Calculated properties

vdW-DF3-opt1 gives Hf₂Pd₂GaBi intermetallic in P4̄m2 an E_f of -0.6 eV atom⁻¹.
DFT-HSE06 gives ordered In₀.₂₅Al₀.₇₅P₀.₅Sb₀.₂₅As₀.₂₅ in Cm (-2% biaxial strain in the (100) plane) a lattice parameter a of 13.66 Å, a lattice parameter b of 4.016 Å, a c of 6.975 Å, a density of 4.002 g/cc, an average nearest-neighbour interatomic distance of 2.418 Å and a shortest As–neighbor distance in the first coordination shell of 2.423 Å.
BLYP predicts that PbCa₂CuSi₂O₈ in P3̄m1 (on the lattice of BaCa2CuSi2O8) (remark: doubtful: the run may have ended in a false, metastable or unconverged electronic or spin state) has a near-Fermi-level density of states (DOS, window half-width ≈ 0.4 eV) of 0.343 states/eV per atom and a highest spin magnetic moment among all atomic sites of 0.000 μB.
SevenNet-l3i5 (machine-learned potential) gives RuCu₄Au₄ intermetallic in I4/mmm (remark: doubtful: it relaxed to a cell whose proportions differ from the given one's by over 8%) a bulk modulus of 140 GPa.
SOGGA predicts that ordered Cd₀.₂₅Hg₀.₂₅Zn₀.₅S in I4̄2m (remark: doubtful: it includes the strain energy of another functional's geometry) has an E_f of -0.6 eV atom⁻¹.
SevenNet-l3i5 (machine-learned potential) gives Ti₂Co₃Ga intermetallic in R3̄m a Voigt–Reuss–Hill shear modulus of 59.48 GPa, a Young's modulus E in the Hill approximation of 160.4 GPa, an elastic constant C11 of 280.1 GPa, an elastic constant C12 of 128.0 GPa, an elastic constant C13 of 126.9 GPa and an elastic constant C33 of 264.0 GPa.
DFT (LDA) gives La4BiS7 in P-4m2 (at 3 GPa) a mean atomic volume of 22 Å³ per atom.
DFT-PBEsol gives Ir₇Ni₃ intermetallic in C2/m (+2.25% biaxial strain in the (001) plane) a lattice parameter a of 13.82 Å, a lattice parameter b of 3.834 Å, a c of 5.225 Å, a density of 18.74 g/cc, an average nearest-neighbour interatomic distance of 2.602 Å and a shortest Ir–neighbor distance in the first coordination shell of 2.599 Å.
SevenNet-0 (machine-learned potential) predicts that Pd₃Co₂AgIn₂ intermetallic in R3m has an elastic constant C11 of 156.0 GPa, an elastic constant C12 of 127.3 GPa, an elastic constant C13 of 114.3 GPa, an elastic constant C33 of 150.6 GPa and an elastic constant C44 of -4.14 GPa.
DFT-HSE06 predicts that IrCr2SbO8 in Cmmm (remark: doubtful) has a net magnetization of 0.3 μ_B/atom.
DFT-HSE06 predicts that Sc₂In₂P₃F₃ in C2 (+3% uniaxial strain along [010]) has a calculated lowest direct band-gap energy E_dir of 1.434 eV, a strain energy of 2.531 meV/atom and a uniaxial tensile stress (negative in compression) of 1.437 GPa.
r2SCAN+D3(BJ) gives YbOCl (ytterbium oxychloride) in R3̄m (-1% uniaxial strain along [11-20]) a mean atomic volume of 18 Å³ per atom.